Computed values

With GGA-PBEsol, we obtain for La2FeAlO6 [No. 148] (biaxially strained by -3% in the (0001) plane) an average in-plane stress (tensile positive) of -11.74 GPa.